Ca2MgAs2 (space group Cmc21) by r2SCAN+rVV10 and r2SCAN -> largest shear thickness coupling k2 6.1 %, largest clamped film e31f 0.69 C/m², largest harvesting figure 3.4 GPa
Mg4B6O13 (space group I-43m) by r2SCAN meta-GGA -> largest shear thickness coupling k2 0.3 %, largest clamped film e31f 0.14 C/m², largest harvesting figure 0.32 GPa
Rb2Te2 (space group P-62m) by r2SCAN+rVV10 and r2SCAN -> largest shear thickness coupling k2 0.1 %, largest clamped film e31f 0.03 C/m², largest harvesting figure 0.02 GPa
CaGeSeO6 (space group P312) by r2SCAN meta-GGA -> largest shear thickness coupling k2 0.2 %, largest clamped film e31f 0.22 C/m², largest harvesting figure 0.5 GPa
CuAuAl2O4 (space group P-6m2) by r2SCAN meta-GGA -> largest shear thickness coupling k2 0.0 %, largest clamped film e31f 0.07 C/m², largest harvesting figure 0.05 GPa
Be2TeSe (space group I-42d) by r2SCAN meta-GGA -> largest shear thickness coupling k2 1.6 %, largest clamped film e31f 0.27 C/m², largest harvesting figure 1.0 GPa
half-Heusler TiIrAs (space group F-43m) by r2SCAN meta-GGA -> largest shear thickness coupling k2 0.9 %, largest clamped film e31f 0.45 C/m², largest harvesting figure 0.94 GPa
K6CdO4 (space group P63mc) by r2SCAN meta-GGA -> largest shear thickness coupling k2 1.5 %, largest clamped film e31f 0.19 C/m², largest harvesting figure 0.48 GPa